Simulation summary

Li2NiIn [F-43m, #216]; r2SCAN; lowest zone-centre optic mode frequency (negative when imaginary): 154.1 1/cm
HfZrW2C2N2 [C2/m, #12]; SevenNet-0 (machine-learned potential); lowest zone-centre optic mode frequency (negative when imaginary): -100.3 1/cm
Bi3O4I [P4/mmm, #123]; vdW-DF3-opt2; lowest zone-centre optic mode frequency (negative when imaginary): 54.95 1/cm
Pb3In2O6 [I4/mmm, #139]; SevenNet-0 (machine-learned potential); lowest zone-centre optic mode frequency (negative when imaginary): -145.7 1/cm
C14H4S12 [P-1], at 2 GPa; rVV10; lowest zone-centre optic mode frequency (negative when imaginary): 56.43 1/cm
Sc2Ir2Zn [Immm]; PET-OMat-S (machine-learned potential); lowest zone-centre optic mode frequency (negative when imaginary): 92.54 1/cm
FePt5Zn4 [P4/mmm]; MACE-MPA-0 (machine-learned potential); lowest zone-centre optic mode frequency (negative when imaginary): 39.38 1/cm
BaBi2Al2O7 [R32]; SevenNet-0 (machine-learned potential); lowest zone-centre optic mode frequency (negative when imaginary): -43.55 1/cm